Calculated properties

At the PET-MAD-S 1.6 (machine-learned potential) level, KBaHgBi in F-43m shows a formation energy from the elements of -0.76 eV/atom.
At the BEEF-vdW level, Au2SnY in Fm-3m (remark: doubtful: it includes the strain energy of another functional's geometry) shows a formation energy from the elements of -0.63 eV/atom.
At the EV93 level, zircon-type O4SiU shows a magnetization M of 0.33 μB/atom.
At the DFT-LDA level, LuFeNO in P4/mmm (spins up-up-down-down) shows a magnetization M of 0.00 μB/atom.
According to DFT (PBEsol), MoRuSi in Pnma has a Debye temperature from elastic constants of 424.4 K.
According to PET-OMat-S (machine-learned potential), Cr2Co in Fd-3m has a volume of 11.5 Å^3/atom.
At the CHGNet 0.3.0 (machine-learned potential) level, hcp Ru ((0001)-plane biaxial strain: +0.8%) shows a lowest zone-center optical phonon frequency (negative if imaginary) of 87.31 cm-1.
According to r2SCAN+D3(BJ), C6H11NO2 in Pna21 (under 4 GPa pressure) has an a of 10.40 angstrom, a b of 5.876 angstrom, a lattice constant c of 8.845 angstrom, a ρ of 1.587 g/cc, an average nearest-neighbor distance of 1.107 angstrom and a minimum first-shell distance around O of 1.255 angstrom.